First-principles data

formula & space group & case & theory & result \\
\hline
cubic diamond (C) & - & - & PET-OMat-S (machine-learned potential) & highest zone-center phonon frequency of the computed cell 1244 cm^-1 \\
Zn2TeS & P-4m2 & - & DFT-PBE & highest zone-center phonon frequency of the computed cell 253.8 cm^-1; alloy formation enthalpy from the F4̄3m parent compounds ZnTe and ZnS 62.86 meV per atom \\
zinc-blende GaN & F-43m & - & GFN1-xTB (tight binding) & highest zone-center phonon frequency of the computed cell 462.7 cm^-1 \\
PtS₂ & - & 2D slab & DFT-PBE & highest zone-center phonon frequency of the computed cell 337.0 cm^-1 \\
SO₃ & R3̄c, #167 & - & DFT-PBE & highest zone-center phonon frequency of the computed cell 703.1 cm^-1 \\
AlIn3Se4 & P1 & - & PET-OMat-S+D3(BJ) (machine-learned potential) & highest zone-center phonon frequency of the computed cell 318.6 cm^-1 \\
Ga₆TeSe₂S₃ & - & 2D slab & DFT (LDA) & highest zone-center phonon frequency of the computed cell 337.0 cm^-1 \\
Ta₃W₂C₅ & Immm, #71 & - & PET-MAD-S 1.6 (machine-learned potential) & highest zone-center phonon frequency of the computed cell 638.5 cm^-1 \\
Cd4Te3S & P-43m & - & Stillinger-Weber (force field) & highest zone-center phonon frequency of the computed cell 330.5 cm^-1; alloy formation enthalpy from the F4̄3m parent compounds CdTe and CdS 23.63 meV per atom \\
N-phase NaNbO₃ & - & - & DFT-PBEsol & highest zone-center phonon frequency of the computed cell 904.5 cm^-1 \\
Ta₂Nb₅WC₂N₆ & I4mm, #107 & - & PET-OMAD-S (machine-learned potential) & highest zone-center phonon frequency of the computed cell 648.1 cm^-1 \\
Cu₂TeSe & P3m1, #156 & - & MACE-MPA-0 (machine-learned potential) & highest zone-center phonon frequency of the computed cell 200.2 cm^-1 \\